| compound | space group | functional | result |
|---|---|---|---|
| CaO4SnZn | Imma, #74 | r2SCAN + spin-orbit coupling | VB spin splitting 0.00 meV; k-linear spin-splitting coefficient of the valence band 0.00 eV Å; CB spin splitting 0.00 meV; spin-splitting coefficient α for conduction electrons 0.00 eV Å |
| AgBr6PtRb | P312, #149 | r2SCAN + spin-orbit coupling | VB spin splitting 7 meV; CB spin splitting 11 meV |
| NaRhTe2 | P-3m1 | r2SCAN + spin-orbit coupling | VB spin splitting 0.00 meV; k-linear spin-splitting coefficient of the valence band 0.00 eV Å; CB spin splitting 0.00 meV; spin-splitting coefficient α for conduction electrons 0.00 eV Å |
| C6H13InO3 | P1, #1 | r2SCAN + spin-orbit coupling | VB spin splitting 5 meV; CB spin splitting 0.00 meV |
| AsO3Sc | R3m, #160 | r2SCAN + spin-orbit coupling | VB spin splitting 0.00 meV; CB spin splitting 0.00 meV; spin-splitting coefficient α for conduction electrons 0.09 eV Å |
| BaMgSnTe3 | P2_1/m, #11 | r2SCAN + spin-orbit coupling | VB spin splitting 0.00 meV; k-linear spin-splitting coefficient of the valence band 0.00 eV Å; CB spin splitting 0.00 meV; spin-splitting coefficient α for conduction electrons 0.00 eV Å |
| AsLaO3 | P2_1/c, #14 | r2SCAN + spin-orbit coupling | VB spin splitting 0.00 meV; k-linear spin-splitting coefficient of the valence band 0.00 eV Å; CB spin splitting 0.00 meV; spin-splitting coefficient α for conduction electrons 0.00 eV Å |
| O3SbY3 | C2/m, #12 | r2SCAN + spin-orbit coupling | VB spin splitting 0.00 meV; k-linear spin-splitting coefficient of the valence band 0.00 eV Å; CB spin splitting 0.00 meV; spin-splitting coefficient α for conduction electrons 0.00 eV Å |
| C7H9FN2O2 | P-1 | r2SCAN + spin-orbit coupling | VB spin splitting 0.00 meV; k-linear spin-splitting coefficient of the valence band 0.00 eV Å; CB spin splitting 0.00 meV; spin-splitting coefficient α for conduction electrons 0.00 eV Å |
| ordered Ba0.25Sr0.75Te | Pm-3m, #221 | r2SCAN + spin-orbit coupling | VB spin splitting 0.00 meV; k-linear spin-splitting coefficient of the valence band 0.00 eV Å; conduction-band split-off energy 0.009 eV; CB spin splitting 0.00 meV; spin-splitting coefficient α for conduction electrons 0.00 eV Å |
| Ge2SiS4 | P21/c | r2SCAN + spin-orbit coupling | VB spin splitting 0.00 meV; k-linear spin-splitting coefficient of the valence band 0.00 eV Å; CB spin splitting 0.00 meV; spin-splitting coefficient α for conduction electrons 0.00 eV Å |
| Fr2CuH3 | C2/c | r2SCAN + spin-orbit coupling | VB spin splitting 0.00 meV; k-linear spin-splitting coefficient of the valence band 0.00 eV Å; CB spin splitting 0.00 meV; spin-splitting coefficient α for conduction electrons 0.00 eV Å |
| CdBeTe2 | P-4m2 | r2SCAN + spin-orbit coupling | VB spin splitting 0.00 meV; k-linear spin-splitting coefficient of the valence band 0.07 eV Å; CB spin splitting 4 meV; spin-splitting coefficient α for conduction electrons 0.18 eV Å |
| BiCaCl6Fr | P312, #149 | r2SCAN + spin-orbit coupling | VB spin splitting 15 meV; CB spin splitting 200 meV |
| Cr2MoSi6 | C222, #21 | r2SCAN + spin-orbit coupling | VB spin splitting 0.00 meV; CB spin splitting 0.00 meV; spin-splitting coefficient α for conduction electrons 0.06 eV Å |
| La2OTe2 | Ibam, #72 | r2SCAN + spin-orbit coupling | VB spin splitting 0.00 meV; k-linear spin-splitting coefficient of the valence band 0.00 eV Å; CB spin splitting 0.00 meV; spin-splitting coefficient α for conduction electrons 0.00 eV Å |
| AuCsPSSe2 | C2/m, #12 | r2SCAN + spin-orbit coupling | VB spin splitting 0.00 meV; k-linear spin-splitting coefficient of the valence band 0.00 eV Å; CB spin splitting 0.00 meV; spin-splitting coefficient α for conduction electrons 0.00 eV Å |
| Cs2STe2V | C2/m, #12 | r2SCAN + spin-orbit coupling | VB spin splitting 0.00 meV; k-linear spin-splitting coefficient of the valence band 0.00 eV Å; CB spin splitting 0.00 meV; spin-splitting coefficient α for conduction electrons 0.00 eV Å |
| BiNbO4 | P-1 | r2SCAN + spin-orbit coupling | VB spin splitting 0.00 meV; k-linear spin-splitting coefficient of the valence band 0.00 eV Å; CB spin splitting 0.00 meV; spin-splitting coefficient α for conduction electrons 0.00 eV Å |
| Br10N5P5 | P-1, #2 | r2SCAN + spin-orbit coupling | VB spin splitting 0.00 meV; k-linear spin-splitting coefficient of the valence band 0.00 eV Å; CB spin splitting 0.00 meV; spin-splitting coefficient α for conduction electrons 0.00 eV Å |
| PbRb2Se4Zr | P2/m, #10 | r2SCAN + spin-orbit coupling | VB spin splitting 0.00 meV; k-linear spin-splitting coefficient of the valence band 0.00 eV Å; CB spin splitting 0.00 meV; spin-splitting coefficient α for conduction electrons 0.00 eV Å |
| Br4CsGeTl | I4mm, #107 | r2SCAN + spin-orbit coupling | VB spin splitting 0.00 meV; CB spin splitting 0.00 meV; spin-splitting coefficient α for conduction electrons 0.27 eV Å |
| C13H8Br2ClN3O2 | P-1, #2 | r2SCAN + spin-orbit coupling | VB spin splitting 0.00 meV; k-linear spin-splitting coefficient of the valence band 0.00 eV Å; CB spin splitting 0.00 meV; spin-splitting coefficient α for conduction electrons 0.00 eV Å |
| TiO2 (titanium(IV) oxide) | Pnma, #62 | r2SCAN + spin-orbit coupling | VB spin splitting 0.00 meV; k-linear spin-splitting coefficient of the valence band 0.00 eV Å; CB spin splitting 0.00 meV; spin-splitting coefficient α for conduction electrons 0.00 eV Å |